Simulation summary

| Formula | Symmetry | System | Theory | Remark | Result | experiment |
|---|---|---|---|---|---|---|
| tetragonal Hf-Sc-Au compound HfSc₂Au | P4/mmm, No. 123 | - | DFT-PBEsol | - | density of electronic states g(E) within roughly 0.4 eV on either side of the Fermi level 1.092 states/eV per atom | - |
| HfTiN | P2/m | - | DFT (LDA) | - | density of electronic states g(E) within roughly 0.4 eV on either side of the Fermi level 0.715 states/eV per atom | - |
| tetragonal Rh-Al-Cu compound RhAl₂Cu₂ | P4/m, No. 83 | 1 + 1 superlattice | DFT-PBEsol | - | density of electronic states g(E) within roughly 0.4 eV on either side of the Fermi level 0.380 states/eV per atom | - |
| rhombohedral Ti-Cu-Zn compound Ti₂CuZn₃ | R3̄m, No. 166 | - | OFR2 | - | density of electronic states g(E) within roughly 0.4 eV on either side of the Fermi level 0.552 states/eV per atom; DOS spin polarization near EF 4.14 %; maximum site-projected spin moment 0.917 μ_B | - |
| BaCaCuZn4Ge3 | P-4m2 | 2 + 2 superlattice | DFT-HSE06 | - | density of electronic states g(E) within roughly 0.4 eV on either side of the Fermi level 0.270 states/eV per atom | - |
| cubic barium tantalum oxide BaTaO₃ | Pm3̄m, No. 221 | - | BEEF-vdW | - | density of electronic states g(E) within roughly 0.4 eV on either side of the Fermi level 0.253 states/eV per atom | - |
| orthorhombic MoWSiGe₃ | Amm2, No. 38 | 1 + 1 superlattice | r2SCAN-L | - | density of electronic states g(E) within roughly 0.4 eV on either side of the Fermi level 0.219 states/eV per atom | - |
| Ca4Pt4AlCd | Pmmn | 2 + 2 superlattice | DFT-r2SCAN | - | density of electronic states g(E) within roughly 0.4 eV on either side of the Fermi level 0.397 states/eV per atom | - |
| hexagonal hafnium silver nitride Hf₂AgN | P6₃/mmc, No. 194 | - | DFT-r2SCAN | - | density of electronic states g(E) within roughly 0.4 eV on either side of the Fermi level 0.436 states/eV per atom | - |
| Ti2Ir2SiGe | Pmn21 | - | DFT-HSE06 | - | density of electronic states g(E) within roughly 0.4 eV on either side of the Fermi level 0.502 states/eV per atom | - |
| monoclinic Ba-Sr-Eu-Bi compound BaSrEuBi₂ | P2/m, No. 10 | 1 + 1 superlattice | DFT-PBEsol | - | density of electronic states g(E) within roughly 0.4 eV on either side of the Fermi level 1.804 states/eV per atom; DOS spin polarization near EF 95.41 %; maximum site-projected spin moment 6.637 μ_B | - |
| rhombohedral Au-Ag compound AuAg | R3̄m, No. 166 | - | vdW-DF3-opt1 | - | density of electronic states g(E) within roughly 0.4 eV on either side of the Fermi level 0.275 states/eV per atom | - |
| monoclinic Sn₂CdGeSeSTe₂ | Pm, No. 6 | 1 + 1 superlattice | DFT (LDA) | - | density of electronic states g(E) within roughly 0.4 eV on either side of the Fermi level 0.189 states/eV per atom | - |
| trigonal molybdenum carbide Mo₂C | P3̄m1, No. 164 | - | rev-vdW-DF2 | - | density of electronic states g(E) within roughly 0.4 eV on either side of the Fermi level 0.529 states/eV per atom | - |
| rhombohedral tungsten boride WB₂ | R3̄m, No. 166 | - | DFT-PBEsol | - | density of electronic states g(E) within roughly 0.4 eV on either side of the Fermi level 0.166 states/eV per atom | - |
| orthorhombic ordered ZrIn₀.₅Ga₀.₅ | Cmmm, No. 65 | - | r2SCAN+rVV10 | - | density of electronic states g(E) within roughly 0.4 eV on either side of the Fermi level 0.602 states/eV per atom | - |
| orthorhombic Rh-Cu-Ni compound Rh₂Cu₃Ni₃ | Pmmn, No. 59 | 2 + 2 superlattice | DFT-PBEsol | - | density of electronic states g(E) within roughly 0.4 eV on either side of the Fermi level 1.347 states/eV per atom; DOS spin polarization near EF -21.62 %; maximum site-projected spin moment 0.524 μ_B | - |
| MoAs | P-6m2 | - | DFT-PBEsol | - | density of electronic states g(E) within roughly 0.4 eV on either side of the Fermi level 0.472 states/eV per atom | - |
| orthorhombic W-Ni compound WNi₂ | Cmcm, No. 63 | - | DFT-r2SCAN | - | density of electronic states g(E) within roughly 0.4 eV on either side of the Fermi level 0.662 states/eV per atom | - |
| orthorhombic manganese nickel silicide MnNiSi | Pnma, No. 62 | - | optB88-vdW | - | density of electronic states g(E) within roughly 0.4 eV on either side of the Fermi level 0.528 states/eV per atom; DOS spin polarization near EF -42.39 %; maximum site-projected spin moment 2.560 μ_B | - |
| orthorhombic Fe-Pt-Mn-Ni compound FePtMn₂Ni₄ | Amm2, No. 38 | - | DFT-PBEsol | - | density of electronic states g(E) within roughly 0.4 eV on either side of the Fermi level 1.175 states/eV per atom; DOS spin polarization near EF -3.71 %; maximum site-projected spin moment 3.135 μ_B | - |
| cubic Pd-Al compound PdAl₂ | Fm3̄m, No. 225 | - | DFT-r2SCAN | - | density of electronic states g(E) within roughly 0.4 eV on either side of the Fermi level 0.369 states/eV per atom | - |
| hexagonal manganese sulfide MnS₂ | P6₃/mmc, No. 194 | - | r2SCAN+D3(BJ) | doubtful: it relaxed to a cell whose proportions differ from the given one's by over 8% | density of electronic states g(E) within roughly 0.4 eV on either side of the Fermi level 0.342 states/eV per atom; DOS spin polarization near EF 67.06 %; maximum site-projected spin moment 3.382 μ_B | MnS2 (Pa-3): ordered moment = 5 μB (for Mn, 4.2 K) |
| cubic aluminum telluride AlTe | Fm3̄m, No. 225 | - | DFT-r2SCAN | - | density of electronic states g(E) within roughly 0.4 eV on either side of the Fermi level 0.407 states/eV per atom | - |
| orthorhombic Ti-In-Pb compound Ti₄InPb | Amm2, No. 38 | 1 + 1 superlattice | DFT (LDA) | - | density of electronic states g(E) within roughly 0.4 eV on either side of the Fermi level 1.151 states/eV per atom | - |
| monoclinic Sc₂Hf₄AsP | C2/m, No. 12 | 2 + 2 superlattice | DFT-HSE06 | - | density of electronic states g(E) within roughly 0.4 eV on either side of the Fermi level 0.598 states/eV per atom | - |
| LiAu2 | Fd-3m | - | WC | - | density of electronic states g(E) within roughly 0.4 eV on either side of the Fermi level 0.269 states/eV per atom | - |
| rhombohedral Zr-Tl-Cd compound ZrTl₃Cd₃ | R3̄m, No. 166 | 1 + 1 superlattice | DFT-HSE06 | - | density of electronic states g(E) within roughly 0.4 eV on either side of the Fermi level 0.283 states/eV per atom | - |
| IrO2 | Pa-3 | - | MS-PBEl | - | density of electronic states g(E) within roughly 0.4 eV on either side of the Fermi level 0.621 states/eV per atom | - |
| orthorhombic ordered Hf₀.₅Ti₀.₅Nb₂ | Amm2, No. 38 | 1 + 1 superlattice | BEEF-vdW | - | density of electronic states g(E) within roughly 0.4 eV on either side of the Fermi level 1.465 states/eV per atom | - |
| monoclinic Zr₈TeSe₂S | P2/m, No. 10 | 2 + 2 superlattice | DFT-HSE06 | - | density of electronic states g(E) within roughly 0.4 eV on either side of the Fermi level 0.383 states/eV per atom | - |
| trigonal Co-Pd-Ni compound Co₂PdNi₃ | P3m1, No. 156 | - | OFR2 | - | density of electronic states g(E) within roughly 0.4 eV on either side of the Fermi level 1.186 states/eV per atom; DOS spin polarization near EF -68.46 %; maximum site-projected spin moment 1.828 μ_B | - |